Calculated properties

bare TiN(100) versus amorphous Al2O3 with 7.2 OH per nm², initial uptake of Mo(C6H6)2 after the inhibitor (dimethylamino)trimethylsilane (100 Pa; a layer with a one-molecule gap in each cell wherever it stays), precursor at 10 Pa by transition-state theory on optB88-vdW//r2SCAN+rVV10 (no better than guessing on published processes) (remark: r2SCAN+rVV10 missed its lab check on sticking probabilities; first steps on ideal surfaces, not a film's selectivity; one patch of a glass that a learned potential made; the limits are for a further step that takes 1 s or no time; the slab has a lower form; this approach missed its lab check on selectivity) => lower limit of the base-10 logarithm of the rate of uptake on TiN(100) relative to that on Al$_2$O$_3$ at 150 °C -7.0, upper limit of the common logarithm of the ratio of the uptake rate on the (100) surface of TiN to that on Al$_2$O$_3$ at 150 °C 7.9